According to DFT (PBE), monoclinic HfSi2Zr [P21/c] (remark: doubtful: it includes the strain energy of another functional's geometry) has a relative energy E_rel (reference: Pmn21 ordering) of 0.641 meV atom⁻¹.